Calculated properties

Q: What does rVV10 give for Ti2VSe6 in C2/m?
A: The softest optical mode frequency at q = 0 (negative if unstable) is 70.46 cm⁻¹.

Q: What does DFT (PBEsol) give for LaPtAs in I4_1md?
A: The softest optical mode frequency at q = 0 (negative if unstable) is 40.12 cm⁻¹.

Task: estimate the EAM (force field) result for Pd3Au4Cu in C2/m.
Answer: softest optical mode frequency at q = 0 (negative if unstable) 60.34 cm⁻¹

Q: What does DFT (PBEsol) give for Li2RuSnO6 in Pnn2?
A: The softest optical mode frequency at q = 0 (negative if unstable) is 54.95 cm⁻¹.

Q: What does DFT (PBEsol) give for Sc2Ta3C4 in C2/m?
A: The softest optical mode frequency at q = 0 (negative if unstable) is 138.8 cm⁻¹.

Task: estimate the PET-OMat-S (machine-learned potential) result for Ti5In6 in Immm.
Answer: softest optical mode frequency at q = 0 (negative if unstable) 56.55 cm⁻¹

Task: estimate the PET-MAD-S 1.6 (machine-learned potential) result for Au2AgZn in P4/mmm.
Answer: softest optical mode frequency at q = 0 (negative if unstable) 56.05 cm⁻¹

Task: estimate the DFT (PBEsol) result for K2PdF3Br in Amm2.
Answer: softest optical mode frequency at q = 0 (negative if unstable) 41.49 cm⁻¹

Q: What does PET-MAD-S 1.6 (machine-learned potential) give for Au2Ag7Ga2 in C2/m?
A: The softest optical mode frequency at q = 0 (negative if unstable) is 35.62 cm⁻¹.

Q: What does MACE-MPA-0 (machine-learned potential) give for Pd2Cu2Sn in C2/m?
A: The softest optical mode frequency at q = 0 (negative if unstable) is 88.38 cm⁻¹.

Task: estimate the PET-OMat-S (machine-learned potential) result for Ba3SnCl2 in Immm.
Answer: softest optical mode frequency at q = 0 (negative if unstable) 35.22 cm⁻¹

Task: estimate the Stillinger-Weber (force field) result for Cd4HgSeTe4 in Cm.
Answer: softest optical mode frequency at q = 0 (negative if unstable) 41.40 cm⁻¹

Task: estimate the DFT (PBEsol) result for YGeS in I4/mmm.
Answer: softest optical mode frequency at q = 0 (negative if unstable) 72.22 cm⁻¹

Q: What does MACE-MPA-0 (machine-learned potential) give for SrNiSi2 in R-3m?
A: The softest optical mode frequency at q = 0 (negative if unstable) is 123.7 cm⁻¹.

Task: estimate the DFT (PBEsol) result for VCr2Mn in F-43m.
Answer: softest optical mode frequency at q = 0 (negative if unstable) 237.1 cm⁻¹

Q: What does SevenNet-0 (machine-learned potential) give for Sc2Pt2Ga3Al in Cm?
A: The softest optical mode frequency at q = 0 (negative if unstable) is 42.46 cm⁻¹.